DFT results

Task: estimate the DFT-PBEsol result for a (010)-oriented surface of GaCuV2 in P21/m, #11 (9.4 Å thick).
Answer: γ_surf 2.2 J/m2

Q: What does DFT (r2SCAN) give for a Ti atom occupying a Bi lattice site (TiBi) in BiTaNa2O6 in R3, #146 (1-in-4 replacement)?
A: The net spin magnetisation per cell is 1 μ_B and the largest single-site spin moment (m_max) is 0.122 μ_B.

Task: estimate the WC result for a (110)-oriented surface of ZnBeTe2 in I-42d, #122 (6.2 Å thick).
Answer: electron affinity 3.6 eV

Q: What does DFT-PBEsol give for Mo4Zr4SiGe3 in Pm, #6?
A: The density of states within about 0.4 eV of the Fermi energy is 0.479 states/eV per atom, the isotropic shear modulus μ (Hill approximation) is 98.48 GPa, the VRH-averaged elastic modulus E is 250.9 GPa, the highest zone-center phonon frequency of the computed cell is 395.6 1/cm, the alloy formation enthalpy from the Pnma parent compounds ZrMoSi and ZrMoGe is -0.833 meV atom⁻¹ and the Hill-averaged Poisson ratio is 0.274.

Q: What does rVV10 give for an As atom occupying a Te lattice site (AsTe) (site 1 of 4) in Al3InTe4 in P63mc, #186 (1-in-24 replacement)?
A: The substitution energy is 0.7 eV.

Task: estimate the DFT-PBEsol result for the neutral Pt vacancy (VPt) (next to 4 Ir and 8 Pt) in Pt5Ir4 in I4/mmm, #139 (27-site supercell).
Answer: density of states within about 0.4 eV of the Fermi energy 1.296 states/eV per atom

Q: What does DFT (r2SCAN) give for Ti substituting for Nb in Mg3Nb6O11 in P-3m1 (1 in 12)?
A: The substitution energy is -0.7 eV.

Q: What does DFT-PBEsol give for a (001)-oriented surface of Pd4CaGe2 in P42/mnm, #136 (5.8 Å thick)?
A: The γ_surf is 1.4 J/m2.

Q: What does r2SCAN+SOC give for a (10-10)-oriented surface of PdScP in P-62m, #189 (22.6 Å thick)?
A: The work function Φ is 2.9 eV.

Task: estimate the DFT-PBEsol result for neutral Pd on the Zr site (PdZr) in Pd3Zr in Pm-3m, #221 (32-site supercell) (remark: doubtful: the average over energy may be far from the value at the Fermi level itself, and can even change the other way).
Answer: density of states within about 0.4 eV of the Fermi energy 0.317 states/eV per atom

Task: estimate the MS1 result for neutral Bi on the Te site (BiTe) (next to 3 Bi) in InBiTe3 in P-1, #2 (30 atoms per supercell, pure elements as reference) (remark: doubtful: it includes the strain energy of another functional's geometry).
Answer: defect formation enthalpy ΔHf 0.9 eV

Task: estimate the hybrid DFT (HSE06) result for a (100)-oriented surface of Cd3Mg2Te5 in C2, #5 (10.2 Å thick).
Answer: electron affinity 3.8 eV